Calculated properties

Task: estimate the PET-MAD-S 1.6 (machine-learned potential) result for 2H-SiC (P63mc).
Answer: shear modulus (Hill average) 171.5 GPa, Young's modulus (Hill average) 402.8 GPa, elastic constant C11 459.6 GPa, elastic constant C12 104.1 GPa, elastic constant C13 55.57 GPa and elastic constant C33 504.4 GPa
When SiC (phase not stated) is measured, the shear modulus is 192 GPa and the Young's modulus is 410 GPa (ceramic, 293 K).

Task: estimate the PBEsol result for Al1 C3 In2 N3 Si3 (#157).
Answer: shear modulus (Hill average) 113.1 GPa, Young's modulus (Hill average) 281.8 GPa, highest zone-centre vibration of the computed cell 788.4 cm⁻¹, energy of mixing from AlSiCN and InSiCN in the P3m1 structure -10.46 meV/atom, Poisson's ratio (Hill average) 0.246 and Vickers hardness (empirical estimate) 17.08 GPa